Calculated properties

According to rev-vdW-DF2 in Quantum ESPRESSO on VASP's geometries, a bilayer of α-In2Se3 (fourfold side down) midway between AbBcA BaAcB and AbBcA CbBaC stacking (stacking sequence read from the bottom up, capital letters denote anions) (remark: not checked against measurements; rough, as the gap is nearly or fully closed; a layer's own planes slip at some shifts, so it may keep its form only by symmetry; sensitive to the choice of valence shells) has an energy relative to AbBcA BaAcB stacking of 18.95 meV per unit cell.
According to rev-vdW-DF2, a bilayer of α-In2Se3-type In2S3 (fourfold side down) in AbBcA CbBaC stacking (stacking sequence read from the bottom up, capital letters denote anions) (remark: not checked against measurements; rough, as the gap is nearly or fully closed; a layer's own planes slip at some shifts, so it may keep its form only by symmetry; sensitive to the choice of valence shells) has an energy relative to AbBcA BaAcB stacking of 0.25 meV per unit cell and a distance from the top atomic plane of the lower layer to the bottom atomic plane of the upper layer of 2.907 Å.
At the optB86b-vdW level, a bilayer of α-In2Se3-type Ga2Se3 (fourfold side down) in AbBcA CbBaC stacking (stacking sequence read from the bottom up, capital letters denote anions) (remark: not checked against measurements; rough, as the gap is nearly or fully closed; sensitive to the choice of valence shells) shows an energy relative to AbBcA BaAcB stacking of 0.74 meV per unit cell and a distance from the top atomic plane of the lower layer to the bottom atomic plane of the upper layer of 3.159 Å.
At the optB86b-vdW level, a bilayer of α-In2Se3-type Ga2S3 (fourfold side down) midway between AbBcA BaAcB and AbBcA CbBaC stacking (stacking sequence read from the bottom up, capital letters denote anions) (remark: not checked against measurements; sensitive to the choice of valence shells) shows an energy relative to AbBcA BaAcB stacking of 15.77 meV per unit cell and a distance from the top atomic plane of the lower layer to the bottom atomic plane of the upper layer of 3.214 Å.